First-principles data

| crystal | symmetry | system | theory | remark | surface energy σ [J/m2] | expt. |
|---|---|---|---|---|---|---|
| tetragonal RhCu₂ | I4/mmm, No. 139 | (001) facet, 21.8 Å slab | PET-MAD-S 1.6 (machine-learned potential) | - | 1.82 | - |
| hexagonal AgRu | P6̄m2, No. 187 | (112̄0) facet, 5.4 Å slab | DFT (PBEsol) | - | 1.62 | - |
| Ta2WSi6 | C222 | (001) surface, 6.6 Å film | PET-OMAD-S (machine-learned potential) | - | 2.24 | - |
| monoclinic HfNbN₂ | C2/m, No. 12 | (010) facet, 4.6 Å slab | DFT (PBE) | - | 2.35 | - |
| tetragonal SrCu₂Sb₂ | P4/nmm, No. 129 | (100) facet, 9.2 Å slab | PET-OMat-S (machine-learned potential) | - | 0.52 | - |
| monoclinic ZrGeSi | C2/c, No. 15 | (001) facet, 11.3 Å slab | PET-OMat-S (machine-learned potential) | - | 1.40 | - |
| rhombohedral TlGaPAs | R3m, No. 160 | (112̄0) facet, 4.1 Å slab | SevenNet-l3i5 (machine-learned potential) | - | 0.34 | - |
| monoclinic Ba₂LaNbO₆ | C2/m, No. 12 | (010) facet, 6.1 Å slab | DFT (PBEsol) | - | 0.92 | - |
| GaAlPSb | R3m | (11-20) surface, 8.2 Å film | PET-OMat-S (machine-learned potential) | - | 0.46 | - |
| monoclinic ZrS₂ | P2₁/c, No. 14 | (010) facet, 6.3 Å slab | vdW-DF-cx | doubtful: it includes the strain energy of another functional's geometry | 1.25 | - |
| FeB-type ZrSi | - | (001) facet, 5.3 Å slab | DFT-LDA | doubtful: it includes the strain energy of another functional's geometry | 2.59 | - |
| WZ InP | - | (112̄0) facet, 8.4 Å slab | r2SCAN meta-GGA | - | 0.64 | InP (F-43m): surface energy = 0.86 J/m² ((110) face, fracture surface energy) |
| rhombohedral TiHfCN | R3m, No. 160 | (112̄0) facet, 4.7 Å slab | DFT (PBE) | doubtful: it includes the strain energy of another functional's geometry | 3.35 | - |
| monoclinic VRuO₄ | P2₁/c, No. 14 | (010) facet, 4.7 Å slab | SevenNet-0 (machine-learned potential) | - | 0.98 | - |
| In2AlAs3 | P3m1 | (11-20) surface, 4.3 Å film | PBE+D3(BJ) | doubtful: it includes the strain energy of another functional's geometry | 0.60 | - |
| orthorhombic TaTiSi₂ | Cmmm, No. 65 | (100) facet, 3.6 Å slab | revPBE | doubtful: it includes the strain energy of another functional's geometry | 1.88 | - |
| monoclinic AlTaO₄ | C2/m, No. 12 | (100) facet, 5.8 Å slab | DFT (PBEsol) | - | 0.74 | - |
| B2 NiAl | - | (110) facet, 10.2 Å slab | DFT (PBE) | - | 1.58 | - |
| LiH | Fm-3m | (110) surface, 18.3 Å film | DFT-LDA | doubtful: it includes the strain energy of another functional's geometry | 0.88 | - |
| rock salt PbTe | - | (110) facet, 18.2 Å slab | DFT (PBE) | doubtful: it includes the strain energy of another functional's geometry | 0.31 | - |
| cubic Cr | Im3̄m, No. 229 | (111) facet, 4.1 Å slab | r2SCAN+rVV10 | doubtful: it includes the strain energy of another functional's geometry | 3.88 | Cr (bcc, Im-3m): mean surface energy = 2.2 J/m² |
| CrB | Cmcm | (001) surface, 4.3 Å film | DFT (PBEsol) | - | 4.29 | - |
| CaSrO4 | I422 | (100) surface, 4.9 Å film | PET-OMAD-S (machine-learned potential) | - | 1.01 | - |
| orthorhombic ZrNb₂CN₂ | Immm, No. 71 | (010) facet, 6.7 Å slab | DFT (PBEsol) | - | 1.53 | - |